Computed values

ZrMnGe (space group P-62m), parallel (FM) spin order by LDA => spin polarisation near the Fermi level -18.74 %